tetragonal AuRu2Y3 (#123) / r²SCAN / net magnetization: 0.00 μ_B/atom
tetragonal Fe4Hf4Ge7 (#139) / r²SCAN / net magnetization: 0.00 μ_B/atom